First-principles data

crystal & system & theory & remark & ΔE relative to on-surface F [eV] \\
\hline
subsurface interstitial F under the Al/Sc-terminated Al3Sc(111) surface & the most weakly bound atom of an adsorbed layer of 10.3 F atoms/nm² (9 per cell), with the others left on the surface, most stable site 2.15 to 4.3 Å deep & RPBE on rescaled rev-vdW-DF2 geometries & the same calculation in rev-vdW-DF2 missed its lab check on pure metals; reference state: metastable, as a structure with a displaced host atom lies lower & 2.16 \\